Computed values

formula; space group; system; functional; remark; volume [Å³ per atom]
GePTe3; R-3, No. 148; biaxially strained by +3% in the (0001) plane; rVV10; -; 31.7
Zr3TiTa4Si4; I4mm; -; PET-OMat-S (machine-learned potential); -; 17.9
Ga3AlTe6; P1, No. 1; -; HSE06; -; 32.4
Mg2SSe; I-42d, No. 122; -; PBEsol; -; 24.3
Au2NiFeLa3; Cm, No. 8; -; HSE06; "not the ground state; doubtful"; 25.1
MgTiCu4In2; P4/mmm; -; OFR2; -; 15.0
Cu2MgGeTe4; I-42m, No. 121; at p = 4 GPa; MS2; -; 26.1
Hg3STe2; Imm2, No. 44; -; r2SCAN; -; 32.1